α-cristobalite SiO2(101) slab bearing 4.9 single silanols (≡Si-OH) per square nanometer of surface, band of the Si-O stretch of O bonded to Hf and Si (mixed with the bend of OH bonded to Hf and Si; one mode per cell) at the reacting site after the step O-HfCl3* + N2H4 → O-HfCl2(NHNH2)* + HCl (earlier: HfCl4 binds at O-H and loses Cl as HCl), simulation cell of 1.6 nm²; DFT-PBEsol (remark: not checked against measurements; the product may have lower forms); IR intensity per cell from the dynamic dipole normal to the surface: 120 km/mol
the gas-phase dissociative electron attachment e⁻ + WF5(NEt2) → WF5 + NEt2⁻; ωB97M-V//ωB97X-D3(BJ) (remark: not checked against measurements); minimum energy thermochemically required for the reaction at 0 K: 2.31 eV
the gas-phase ligand exchange AlF3 + TiCl4 → AlClF2 + TiCl3F; r²SCAN-D4//ωB97X-D3(BJ) (remark: not checked against measurements); reaction enthalpy ΔH_r (298 K): -3.1 kJ/mol
clean Pt(111), tricarbonyl(trimethylenemethane)ruthenium adsorbed on a full inhibitor layer of bis(dimethylamino)dimethylsilane (bound by SiMe2(NMe2)2 → SiC6H17N2* + ½ H2; 1.2 per nm²), supercell area of 1.67 nm²; transition-state theory on optB88-vdW//r²SCAN+rVV10 (remark: not checked against measurements; with estimated vibrations); Arrhenius E_a for molecular desorption at 250 °C: 1.63 eV; lg(k_des/s⁻¹), molecular desorption, T = 150 °C: -0.5; lg(k_des/s⁻¹), molecular desorption, T = 250 °C: 3.2; lg(k_des/s⁻¹), molecular desorption, T = 350 °C: 5.7